Computed values

Crystal, Symmetry, Case, Functional, Remark, Result, experiment
21R-SiC, R3m, +0.5% biaxial strain in the (11-20) plane, GFN1-xTB (tight binding), -, hole effective mass mh* harmonically averaged over directions 0.881 m_e; energy difference ΔE with respect to the unstrained lattice 0.790 meV per atom; ⟨σ∥⟩ (tension positive) 2.231 GPa, "unstrained SiC (α, P63mc): hole mass 1 m_e (weighted average)"
W3MoSe4Te3S, Pm, +1.12% shear strain between [100] and [010], LDA, -, hole effective mass mh* harmonically averaged over directions 1.147 m_e, -
GeHfO3, I4/m, under an applied pressure of 0.5 GPa, PBEsol, doubtful, hole effective mass mh* harmonically averaged over directions 1.481 m_e, -
NiHfO3, R-3, constrained to the NiTiO3 lattice, AM05, doubtful, hole effective mass mh* harmonically averaged over directions 5.115 m_e, -
CsLiSO, P3m1, -, PBE, -, hole effective mass mh* harmonically averaged over directions 5.475 m_e, -
PHF2, P212121, -0.75% (001) biaxial strain, rev-vdW-DF2, doubtful, hole effective mass mh* harmonically averaged over directions 1.501 m_e, -
C, Fd-3m, -0.5% biaxial strain in the (001) plane, PBE+D4, -, hole effective mass mh* harmonically averaged over directions 0.340 m_e; energy difference ΔE with respect to the unstrained lattice 1.058 meV per atom; ⟨σ∥⟩ (tension positive) -5.944 GPa, "unstrained C (diamond, Fd-3m): hole mass 1.1 m_e (300 K)"
ordered Hf0.75Zr0.25O2, P-43m, -, rSCAN, doubtful, hole effective mass mh* harmonically averaged over directions 2.092 m_e, -
Sr2ZrTiO6, Amm2, initial space group Amm2, AM05+U, doubtful, hole effective mass mh* harmonically averaged over directions 1.443 m_e, -
Si2CO6, C2, [010] axis strained uniaxially by -2.4%, PBE, -, hole effective mass mh* harmonically averaged over directions 2.949 m_e, -
ordered Ta1.5Nb0.5O5, Pmm2, [001] axis strained uniaxially by +4.5%, PBE, -, hole effective mass mh* harmonically averaged over directions 1.936 m_e; energy difference ΔE with respect to the unstrained lattice 18.44 meV per atom; uniaxial stress σ (positive in tension) 9.246 GPa, -
ordered ZrS0.5Se1.5, -, sheet, PBE, -, hole effective mass mh* harmonically averaged over directions 0.192 m_e, -
MgCd2ZnS4, P3m1, [1-100] axis strained uniaxially by -1%, mBJ, -, hole effective mass mh* harmonically averaged over directions 0.741 m_e, -
SrMg2SnH8, P-3m1, -, optB88-vdW, -, hole effective mass mh* harmonically averaged over directions 0.707 m_e, -
Ba2ZrPbO6, Pmmm, constrained to the Ba2ZrTiO6 lattice, PBE, doubtful, hole effective mass mh* harmonically averaged over directions 0.574 m_e, -
YIn2GaO6, R3, -, PBE, -, hole effective mass mh* harmonically averaged over directions 1.931 m_e, -
Al4SbAs3, P-43m, -, PBE+D3, -, hole effective mass mh* harmonically averaged over directions 0.203 m_e; VRH shear modulus G 38.00 GPa; Young's modulus (Voigt–Reuss–Hill average) 95.26 GPa; single-crystal elastic constant C11 99.20 GPa; single-crystal elastic constant C12 46.95 GPa, -
Ga3PAs2, P3m1, under an applied pressure of 4 GPa, PBE, -, hole effective mass mh* harmonically averaged over directions 0.159 m_e, -
Ta2NbVO10, Pm, -, r²SCAN, -, hole effective mass mh* harmonically averaged over directions 2.664 m_e, -
hexagonal perovskite cesium magnesium trichloride, -, [0001] axis strained uniaxially by +1.5%, LDA, -, hole effective mass mh* harmonically averaged over directions 1.545 m_e; energy difference ΔE with respect to the unstrained lattice 1.045 meV per atom; uniaxial stress σ (positive in tension) 0.858 GPa, -
InGa2AlO6, R3, -, RPBE, doubtful, hole effective mass mh* harmonically averaged over directions 1.508 m_e, -
indium monoselenide (InSe), -, "sheet, biaxially strained in plane by +4.8%", PBE, doubtful, hole effective mass mh* harmonically averaged over directions 1.849 m_e, -
MgZnO2, P3m1, +2% biaxial strain in the (0001) plane, LDA, doubtful, hole effective mass mh* harmonically averaged over directions 0.710 m_e, -
In3Ga5Se6S2, P3m1, +1% biaxial strain in the (0001) plane, r2SCAN+D3(BJ), -, hole effective mass mh* harmonically averaged over directions 0.325 m_e; energy difference ΔE with respect to the unstrained lattice 1.640 meV per atom; ⟨σ∥⟩ (tension positive) 1.092 GPa, -
Y2GeSiO7, Cm, +1.5% uniaxial strain along [001], r²SCAN, doubtful, hole effective mass mh* harmonically averaged over directions 3.158 m_e, -
potassium lutetium sulfide (KLuS2), R-3m, under an applied pressure of 2 GPa, PBE, -, hole effective mass mh* harmonically averaged over directions 0.498 m_e, -
Si2GeN4, P21/m, +2.4% (100) biaxial strain, GFN1-xTB (tight binding), -, hole effective mass mh* harmonically averaged over directions 2.247 m_e; energy difference ΔE with respect to the unstrained lattice 12.88 meV per atom; ⟨σ∥⟩ (tension positive) 7.118 GPa, -
BiNbTe5, Pm, -, LDA, doubtful, hole effective mass mh* harmonically averaged over directions 0.416 m_e, -
ordered Sn0.5Si0.5O2, C2, -2% (001) biaxial strain, PBE, doubtful, hole effective mass mh* harmonically averaged over directions 6.748 m_e, -
CdSnO3, C2/m, -, PBEsol, doubtful, hole effective mass mh* harmonically averaged over directions 2.160 m_e, -
Ca2ScTaO6, P4/mmm, -, PBE, -, hole effective mass mh* harmonically averaged over directions 1.470 m_e, -
Mg2SnSiO6, R3, "(0001) biaxial strain, ε∥ = +3%, ε⊥ = 0", PBE, doubtful, hole effective mass mh* harmonically averaged over directions 2.560 m_e, -